compound & symmetry & theory & density [g/cm³] & signed distance to the hull of all other phases (positive above) [meV atom⁻¹] & cohesive energy [eV/atom] & density of states at the Fermi energy [per eV per atom] \\
\hline
Y4CuS3 & R-3m & r2SCAN & 4.93 & 44 & 5.39 & 0.44 \\